According to TM, Ge on the O site in B1 CaO (with 12.5% germanium) has a calculated HOMO-LUMO energy gap ΔEHL of 0.000 eV.

At the r²SCAN+SOC level, Sr2Au2PAs (space group P-6m2) (remark: doubtful: it includes the strain energy of another functional's geometry) shows a ΔEf of -1.06 eV per atom.

According to SevenNet-0 (machine-learned potential), Co2YP2 (space group P4/nmm) has an isotropic shear modulus μ (Hill approximation) of 41.25 GPa, an E_Hill of 114.0 GPa, a C11 of 240.8 GPa, a C12 of 122.0 GPa, a C13 of 122.0 GPa and a C33 of 241.5 GPa.

At the r²SCAN+rVV10 level, CdAg2GeS4 (space group Pna21) shows a ΔEf of -0.49 eV per atom.